Calculated properties

Calculations on interstitial C in diamond-cubic Ge [Fd-3m] (charge +1, 1 unpaired electron) with DFT-PBEsol (remark: rough, as its electronic state depends on the k-points; the host's gap nearly or wholly closes in this functional; the force constants are rough; sensitive to a small gap between the defect's levels) yield a k_stretch(C–Ge) for the nearest Ge of 16.5 eV/Å² and a C–Ge stretching force constant for the 2nd to 3rd nearest Ge atoms of 11.2 eV/Å².